Computed values

Formula & Space group & System & Theory & Volume [Å³/atom] \\
\hline
WMo & Cmmm & +1% uniaxial strain along [001] & PBEsol & 15.6 \\
LiAc4HgGe2 & R-3m & - & PBEsol & 29.5 \\
ordered In0.5Ga0.25Al0.25P & P3m1 & - & PBE & 23.6 \\
Sr3ReH7 & P63/mmc & +1.5% uniaxial strain parallel to [0001] & PBEsol & 15.1 \\